How well do first-principles methods describe BaMo3Te3 (P63/m)?

Lattice constant a
- calculated, DFT-r2SCAN: 9.658 Å
- lab: 9.41 Å

Lattice constant c
- calculated, DFT-r2SCAN: 4.599 Å
- lab: 4.57 Å